{"formula": "ReC2", "sg": "P6_3/mmc", "xc": "r²SCAN+SOC", "density of states within about 0.2 eV of the Fermi level [states/eV per atom]": 0.376}